Computed values

Si28B6P4O75 model of BPSG with three B and two P for every 14 Si, reaction B-O + HBr → B-Br + H-O of one molecule with one B-O bond, in the product formed at one bond taken as typical, 1.35 Å long, attacked B 3-fold coordinated by O, leaving O attached to 1 B and 1 Si at 142° from the bond by r2SCAN+rVV10 (remark: the glass is a bond-switching model) → Bader charge of the attacked B 2.23 e, Bader charge of the leaving O -1.48 e, Bader charge of the molecule's Br -0.58 e, Bader charge of the transferred H 0.67 e